DFT results

formula, symmetry, system, functional, remark, result
In4Te3, R-3m, "Cl substituting for Te (site 2 of 2), 16.7% Cl", r2SCAN+SOC, -, density of states within about 0.4 eV of the Fermi level 0.339 states/eV per atom
WIrO4 (001), P2_1/c, 7.8 Å thick film, DFT (PBE), -, mean distance to the nearest neighbour 1.897 Å; distance between the film's outermost nuclei 6.852 Å; shortest distance between two atoms 1.825 Å
Cs2PbSnBrCl5, I4mm, -, DFT (PBEsol), -, hole mass (harmonic mean over directions) 0.155 m_e
W4MoN5, P-6m2, "Vac_N^{×} (site 2 of 3), periodic cell with 40 atoms", DFT (PBE), -, density of states within about 0.4 eV of the Fermi level 0.447 states/eV per atom
ScBiO3, R3c, "Ti substituting for Sc, 1 in 6", DFT (PBEsol), -, lattice constant a 5.711 Å; lattice constant c 14.10 Å; mean distance from the doped site to its 6 nearest neighbours 2.024 Å; change in volume per atom -1.771 %
Pt2CuAl6, P-3m1, "Ge substituting for Al (next to 6 Al and 4 Pt), 16.7% Ge", DFT (PBEsol), -, density of states within about 0.4 eV of the Fermi level 0.322 states/eV per atom
W3MoS8, Cm, -, MACE-MPA-0+D3(BJ) (machine-learned potential), -, volume 17.7 Å³ per atom
Ni3Sn, Pmmn, "(100) surface, 4.2 Å film", DFT-LDA, doubtful: it includes the strain energy of another functional's geometry, surface energy 1.81 J/m²